| Compound | System | Theory | Remark | Result |
|---|---|---|---|---|
| wurtzite AlN(0001) capacitor with short-circuited Ir(110) electrodes | sharp-interface monodomain model, 8 cation planes numbered from tail to head of P, Ir (fcc, Fm-3m) strained to the film's in-plane cell | r²SCAN+rVV10 | not checked against measurements | polar cation–anion off-centring along the film normal in cation layer 7 0.58 Å; polar cation–anion off-centring along the film normal in cation layer 8 0.63 Å |
| capacitor stack at 0 V (film: wurtzite AlN (0001), both electrodes: Ti (0001)) | 8 cation planes thick, hcp Ti strained to fit the film, single domain, planes counted from the interface that the polarization points away from | r²SCAN+rVV10 | not checked against measurements; the electrode is strained by up to 5.9%; an interface reacted | polar cation–anion off-centring along the film normal in cation layer 7 0.62 Å; polar cation–anion off-centring along the film normal in cation layer 8 -3.33 Å |
| zero-bias (short-circuit) wurtzite AlN(0001) capacitor with two NiO₂-terminated LaNiO₃(001) contacts | 8 cation planes thick, cubic perovskite LaNiO3 strained to fit the film, single domain, planes counted from the interface that the polarization points away from | r²SCAN+rVV10 | not checked against measurements; an electrode reconstructed; an interface reacted | polar cation–anion off-centring along the film normal in cation layer 7 0.59 Å; polar cation–anion off-centring along the film normal in cation layer 8 0.60 Å |
| a shorted capacitor of tetragonal (P4mm) PbTiO3 (001) between RuO2-ended SrRuO3(001) electrodes | 9 cation planes thick, ending in PbO, cubic perovskite SrRuO3 strained to fit the film, abrupt single-domain model, planes counted from the interface that the polarization points away from | r²SCAN+rVV10 | not checked against measurements | polar cation–anion off-centring along the film normal in cation layer 7 0.12 Å; polar cation–anion off-centring along the film normal in cation layer 8 0.11 Å; polar cation–anion off-centring along the film normal in cation layer 9 0.13 Å |
| shorted thin-film capacitor of wurtzite-structured Al₀.₇₅Y₀.₂₅N(0001) with Si-terminated CoSi₂(111) as top and bottom electrodes | 8 cation planes thick, ordered alloy with zigzag chains of the rarer cation, fluorite-type CoSi2 strained to fit the film, abrupt single-domain model, planes counted from the interface that the polarization points away from | r²SCAN+rVV10 | not checked against measurements; an electrode reconstructed | polar cation–anion off-centring along the film normal in cation layer 7 0.59 Å; polar cation–anion off-centring along the film normal in cation layer 8 0.63 Å |
| a shorted capacitor of tetragonal (P4mm) BaTiO3 (001) between TiN(001) electrodes | 17 cation planes thick, ending in BaO, rock-salt TiN strained to fit the film, abrupt single-domain model, planes counted from the interface that the polarization points away from | r²SCAN+rVV10 | not checked against measurements; the electrode is strained by up to 6.1% | polar cation–anion off-centring along the film normal in cation layer 7 0.15 Å; polar cation–anion off-centring along the film normal in cation layer 8 0.16 Å; polar cation–anion off-centring along the film normal in cation layer 9 0.14 Å; polar cation–anion off-centring along the film normal in cation layer 10 0.15 Å; polar cation–anion off-centring along the film normal in cation layer 11 0.12 Å; polar cation–anion off-centring along the film normal in cation layer 12 0.14 Å |
| a shorted capacitor of wurtzite Al0.67Sc0.33N (0001) between Mo(110) electrodes | 8 cation planes thick, ordered alloy with zigzag chains of the rarer cation, bcc Mo strained to fit the film, abrupt single-domain model, with 2/3 N added for each outermost cation at its top interface, polarized away from the top interface, planes counted from the interface that the polarization points away from | r²SCAN+rVV10 | not checked against measurements; an electrode reconstructed | polar cation–anion off-centring along the film normal in cation layer 7 0.49 Å; polar cation–anion off-centring along the film normal in cation layer 8 0.52 Å |
| a shorted capacitor of tetragonal (P4mm) PbTiO3 (001) between Ni-ended NiAl(001) electrodes | 17 cation planes thick, ending in PbO, CsCl-type NiAl strained to fit the film, abrupt single-domain model, planes counted from the interface that the polarization points away from | r²SCAN+rVV10 | not checked against measurements | polar cation–anion off-centring along the film normal in cation layer 7 0.42 Å; polar cation–anion off-centring along the film normal in cation layer 8 0.31 Å; polar cation–anion off-centring along the film normal in cation layer 9 0.42 Å; polar cation–anion off-centring along the film normal in cation layer 10 0.31 Å; polar cation–anion off-centring along the film normal in cation layer 11 0.41 Å; polar cation–anion off-centring along the film normal in cation layer 12 0.31 Å |
| shorted thin-film capacitor of wurtzite-structured Al₀.₆₇Sc₀.₃₃N(0001) with Ti-terminated TiN(111) as top and bottom electrodes | monodomain layer 10 cation planes thick, lower-fraction cation ordered into zigzag chains, abrupt junctions, B1-phase TiN strained to be commensurate with the layer, plane index rising toward the interface P points to | r²SCAN+rVV10 | not checked against measurements; the electrode is strained by up to 5.6% | polar cation–anion off-centring along the film normal in cation layer 7 0.53 Å; polar cation–anion off-centring along the film normal in cation layer 8 0.53 Å; polar cation–anion off-centring along the film normal in cation layer 9 0.52 Å; polar cation–anion off-centring along the film normal in cation layer 10 0.56 Å |
| RhAl(001)/BaTiO₃(001)/RhAl(001) capacitor (P4mm film, Rh-terminated electrodes) under short-circuit boundary conditions | 16 cation planes thick, ending in TiO2 below and BaO above, CsCl-type RhAl strained to fit the film, abrupt single-domain model, polarized toward the top interface, planes counted from the interface that the polarization points away from | r²SCAN+rVV10 | not checked against measurements; the electrode is strained by up to 5.7% | polar cation–anion off-centring along the film normal in cation layer 7 0.15 Å; polar cation–anion off-centring along the film normal in cation layer 8 0.13 Å; polar cation–anion off-centring along the film normal in cation layer 9 0.15 Å; polar cation–anion off-centring along the film normal in cation layer 10 0.13 Å; polar cation–anion off-centring along the film normal in cation layer 11 0.15 Å; polar cation–anion off-centring along the film normal in cation layer 12 0.13 Å |
| (001)-oriented SrVO₃/P4mm-PbTiO₃/SrVO₃ heterostructure with VO₂-terminated electrodes under short-circuit boundary conditions | 17 cation planes thick, ending in PbO, cubic perovskite SrVO3 strained to fit the film, abrupt single-domain model, planes counted from the interface that the polarization points away from | r²SCAN+rVV10 | not checked against measurements | polar cation–anion off-centring along the film normal in cation layer 7 0.35 Å; polar cation–anion off-centring along the film normal in cation layer 8 0.27 Å; polar cation–anion off-centring along the film normal in cation layer 9 0.35 Å; polar cation–anion off-centring along the film normal in cation layer 10 0.27 Å; polar cation–anion off-centring along the film normal in cation layer 11 0.35 Å; polar cation–anion off-centring along the film normal in cation layer 12 0.27 Å |
| (001)-oriented SrIrO₃/P4mm-KNbO₃/SrIrO₃ heterostructure with SrO-terminated electrodes under short-circuit boundary conditions | 17 cation planes thick, ending in NbO2, cubic perovskite SrIrO3 strained to fit the film, abrupt single-domain model, planes counted from the interface that the polarization points away from | r²SCAN+rVV10 | not checked against measurements | polar cation–anion off-centring along the film normal in cation layer 7 0.12 Å; polar cation–anion off-centring along the film normal in cation layer 8 0.07 Å; polar cation–anion off-centring along the film normal in cation layer 9 0.12 Å; polar cation–anion off-centring along the film normal in cation layer 10 0.07 Å; polar cation–anion off-centring along the film normal in cation layer 11 0.11 Å; polar cation–anion off-centring along the film normal in cation layer 12 0.06 Å |